Calculated properties

We ran HISS on a Cu-for-Ti substitution in rutile TiO2 (net magnetization 2 μB (q = -1), 1 μB (q = -2)) (remark: depends on the cell's size) and found that its generalized coordinate change ΔQ, charge states -1/-2 is 1.85 amu^½ Å and its peak atomic displacement for the -1/-2 charge-state pair is 0.14 angstrom. We ran DD-r2SCAN on an Al-for-Si substitution complexed with a C-for-Si substitution in alpha-quartz SiO2 (net magnetization 2 μB (q = +1), 1 μB (q = 0)) and found that its generalized coordinate change ΔQ, charge states +1/0 is 2.28 amu^½ Å and its peak atomic displacement for the +1/0 charge-state pair is 0.20 angstrom. We ran r2SCAN meta-GGA on a P-for-C substitution complexed with a C-site vacancy in 4H-SiC (C(h) and C(k) sites, total magnetization 0 μ_B (q = +1) and 1 μ_B (q = 0)) (remark: one charge is never the lowest (negative U)) and found that its generalized coordinate change ΔQ, charge states +1/0 is 2.17 amu^½ Å and its peak atomic displacement for the +1/0 charge-state pair is 0.28 angstrom. When a Cu-for-Sn substitution in rutile SnO2 (total spin moment of 4 μB in the +1 charge state and 3 μB in the 0 charge state, with a metastable structure in the 0 charge state) is calculated with HISS (remark: the spin is unsure), the generalized coordinate change ΔQ, charge states +1/0 is 3.21 amu^½ Å and the peak atomic displacement for the +1/0 charge-state pair is 0.19 angstrom. When a Zr-site vacancy in zircon-type ZrSiO4 (net magnetization 2 μB (q = +2), 1 μB (q = +1)) is calculated with DD-r2SCAN, the generalized coordinate change ΔQ, charge states +2/+1 is 2.48 amu^½ Å and the peak atomic displacement for the +2/+1 charge-state pair is 0.19 angstrom. When a Sn-for-As substitution in ZB GaAs (net magnetization 1 μB (q = 0), 0 μB (q = -1)) is calculated with HISS, the generalized coordinate change ΔQ, charge states 0/-1 is 2.03 amu^½ Å and the peak atomic displacement for the 0/-1 charge-state pair is 0.11 angstrom. When a N-for-O substitution complexed with a Ta-for-Hf substitution in monoclinic HfO2 (O site surrounded by 4 Hf atoms averaging 2.20 Å away, m_tot(q = 0) = 0 μB, m_tot(q = -1) = 1 μB) is calculated with HSE06 hybrid DFT, the generalized coordinate change ΔQ, charge states 0/-1 is 1.48 amu^½ Å and the peak atomic displacement for the 0/-1 charge-state pair is 0.13 angstrom. When an O vacancy near the SiO2/Si0.75Ge0.25(001) interface, with Si0.75Ge0.25 strained to Si (at a depth of 0.4 Å in amorphous SiO2 from interface 1, 2-fold coordinated by Si) is calculated with HSE06 hybrid DFT (remark: one site in one model; one charge is only metastable; this method missed its lab check; includes rebonding), the offset ΔQ of the potential energy minima in the configuration coordinate diagram, +2/0 is 12.9 amu^½ Å. We ran HSE06 hybrid DFT on W in an interstitial position in sapphire (Al2O3) (net magnetization 0 μB (q = 0), 1 μB (q = -1)) (remark: one charge is never the lowest (negative U)) and found that its generalized coordinate change ΔQ, charge states 0/-1 is 7.66 amu^½ Å and its peak atomic displacement for the 0/-1 charge-state pair is 1.29 angstrom. We ran r2SCAN meta-GGA on an Os-for-Al substitution in wurtzite AlN (net magnetization 1 μB (q = +2), 0 μB (q = +1)) and found that its generalized coordinate change ΔQ, charge states +2/+1 is 1.47 amu^½ Å and its peak atomic displacement for the +2/+1 charge-state pair is 0.09 angstrom. We ran r2SCAN meta-GGA on a Ga substitutional complexed with Fe in an interstitial position in diamond cubic Si (net magnetization 4 μB (q = +1), 3 μB (q = 0)) and found that its generalized coordinate change ΔQ, charge states +1/0 is 1.34 amu^½ Å and its peak atomic displacement for the +1/0 charge-state pair is 0.14 angstrom. When a Ge substitutional complexed with a Mg substitutional in cubic C (Fd-3m) (net magnetization 1 μB (q = -1), 0 μB (q = -2)) is calculated with HSE06 hybrid DFT (remark: it has rearranged away from the named sites; the pair isn't bound at some charges), the generalized coordinate change ΔQ, charge states -1/-2 is 0.92 amu^½ Å and the peak atomic displacement for the -1/-2 charge-state pair is 0.11 angstrom. We ran r2SCAN meta-GGA on a Ge-site vacancy in hexagonal GeO2 (total spin moment of 0 μB in the 0 charge state and 1 μB in the -1 charge state, with a metastable structure in the -1 charge state) (remark: one charge is never the lowest (negative U)) and found that its generalized coordinate change ΔQ, charge states 0/-1 is 6.67 amu^½ Å and its peak atomic displacement for the 0/-1 charge-state pair is 0.41 angstrom. We ran r2SCAN meta-GGA on a Ni-for-La substitution in hexagonal La2O3 (net magnetization 6 μB (q = +3), 5 μB (q = +2)) (remark: the same atoms are lower as another defect; the spin is unsure; one charge would lose its carrier to a band) and found that its generalized coordinate change ΔQ, charge states +3/+2 is 5.15 amu^½ Å and its peak atomic displacement for the +3/+2 charge-state pair is 0.54 angstrom. We ran HSE06 hybrid DFT on a Cd-for-Mg substitution in rock-salt MgO (net magnetization 1 μB (q = +1), 0 μB (q = 0)) and found that its generalized coordinate change ΔQ, charge states +1/0 is 0.93 amu^½ Å and its peak atomic displacement for the +1/0 charge-state pair is 0.08 angstrom. When C in an interstitial position in monoclinic ZrO2 (net magnetization 1 μB (q = +1), 0 μB (q = 0)) is calculated with HISS (remark: one charge is never the lowest (negative U)), the generalized coordinate change ΔQ, charge states +1/0 is 2.02 amu^½ Å and the peak atomic displacement for the +1/0 charge-state pair is 0.24 angstrom.